DFT results

| Formula | Case | Theory | Remark | ΔSBH for electrons (positive = increase in effective work function) [eV] |
|---|---|---|---|---|
| Y on Hf's site in a stack of amorphous HfO2 and amorphous SiO2 between TiN(001) electrodes with 1.7 more O per nm² | 2.6 Å from the electrode's outer plane at interface 1 (with the amorphous HfO2), at a site bonded to 1 N + 6 O, 8.6×10¹³ per cm² | DFT (r2SCAN) | one site in one model; includes a wider rearrangement of the stack; only its sign was checked against measurements | -0.07 |
| C_O substitution in the TiN(001)/amorphous ZrO2/TiN(001) sandwich containing 5.2 extra O per nm² | 1.0 Å from the electrode's outer plane at interface 1, at a site bonded to 1 Ti + 2 Zr, 8.6×10¹³ per cm² | hybrid DFT (HSE06) | one site in one model; the defect moves or rebonds away from this site; includes another atom's leaving its site; includes a wider rearrangement of the stack; another form of the defect shifts it differently; only its sign was checked against measurements | -0.20 |